Calculated properties

Task: estimate the WC result for ZrSi2-type hafnium digermanide ([001] axis strained uniaxially by +2%).
Answer: density of states within about 0.2 eV of the Fermi level 0.284 states/eV per atom